Computed values

compound  symmetry  theory  result
ScW2B6  R-3m  r2SCAN, with independent particles  film extinction coefficient at 193 nm 1.81; n (film, λ = 193 nm) 2.26; absorber thickness for OD = 3 at λ = 193 nm 58 nm
Ba16Ga8TaNb7O48  Fm-3m  r2SCAN with the gap of HSE06, with independent particles  film extinction coefficient at 193 nm 1.15; n (film, λ = 193 nm) 2.22
LiCu3Hf2O6  C2/m  r2SCAN+U with the gap of HSE06, with independent particles  film extinction coefficient at 193 nm 0.94; n (film, λ = 193 nm) 1.94
Cu3TaO4  I23  r2SCAN+U with the gap of HSE06, with independent particles  film extinction coefficient at 193 nm 1.10; n (film, λ = 193 nm) 1.81
W2FeB2  P4/mbm  r2SCAN, with independent particles  film extinction coefficient at 193 nm 2.33; n (film, λ = 193 nm) 2.05; absorber thickness for OD = 3 at λ = 193 nm 45 nm
Zr2ON2  Ibca  r2SCAN with the gap of HSE06, with independent particles  film extinction coefficient at 193 nm 1.53; n (film, λ = 193 nm) 2.58
CdIn7Ga2ON9  P1  r2SCAN with the gap of HSE06, with independent particles  film extinction coefficient at 193 nm 1.16
AgIn2  Fm-3m  r2SCAN, with independent particles  film extinction coefficient at 193 nm 1.50; n (film, λ = 193 nm) 0.63; absorber thickness for OD = 3 at λ = 193 nm 78 nm
SiPCl  P3m1  r2SCAN with the gap of HSE06, with independent particles  film extinction coefficient at 193 nm 1.71; n (film, λ = 193 nm) 2.24
Cu2SnS2Cl2  R-3m  r2SCAN, with independent particles  film extinction coefficient at 193 nm 1.10; n (film, λ = 193 nm) 1.97
Ga3Al7Se15  Cc  r2SCAN with the gap of HSE06, with independent particles  film extinction coefficient at 193 nm 1.84; n (film, λ = 193 nm) 2.66
HfTaC2  R-3m  r2SCAN, with independent particles  film extinction coefficient at 193 nm 2.05; n (film, λ = 193 nm) 2.24; absorber thickness for OD = 3 at λ = 193 nm 51 nm
SrBi2O4  C2/c  r2SCAN with the gap of HSE06, with independent particles  film extinction coefficient at 193 nm 1.09; n (film, λ = 193 nm) 2.24
Sr2NiO4  Fd-3m  r2SCAN, with independent particles  film extinction coefficient at 193 nm 0.33; n (film, λ = 193 nm) 1.65
FeN  F-43m  r2SCAN with the gap of HSE06, with independent particles  film extinction coefficient at 193 nm 1.91; n (film, λ = 193 nm) 1.25
La2AsCl2  R-3m  r2SCAN, with independent particles  film extinction coefficient at 193 nm 1.24; n (film, λ = 193 nm) 2.04
Hf2Ir4InSn  P4/mmm  r2SCAN, with independent particles  film extinction coefficient at 193 nm 2.43; n (film, λ = 193 nm) 1.81; absorber thickness for OD = 3 at λ = 193 nm 44 nm
Sb4O4BrF3  Pm  r2SCAN+rVV10 with the gap of HSE06, with independent particles  film extinction coefficient at 193 nm 1.18; n (film, λ = 193 nm) 2.23
pyrophanite (MnTiO3)  R-3  r2SCAN+U with the gap of HSE06, with independent particles  film extinction coefficient at 193 nm 1.00; n (film, λ = 193 nm) 2.41
CaAgI3  C2/m  r2SCAN with the gap of HSE06, with independent particles  film extinction coefficient at 193 nm 0.94; n (film, λ = 193 nm) 2.29
TaCo4Ga3  I4/mmm  r2SCAN, with independent particles  film extinction coefficient at 193 nm 2.36; n (film, λ = 193 nm) 2.23; absorber thickness for OD = 3 at λ = 193 nm 44 nm
Y2AlTeSeBr3Cl2  P-1  r2SCAN with the gap of HSE06, with independent particles  film extinction coefficient at 193 nm 1.25; n (film, λ = 193 nm) 2.19
trirutile V2WO6  -  r2SCAN+U with the gap of HSE06, with independent particles  film extinction coefficient at 193 nm 1.39; n (film, λ = 193 nm) 2.12
NiIr2Sn3  P-6m2  r2SCAN, with independent particles  film extinction coefficient at 193 nm 2.55; n (film, λ = 193 nm) 1.96; absorber thickness for OD = 3 at λ = 193 nm 41 nm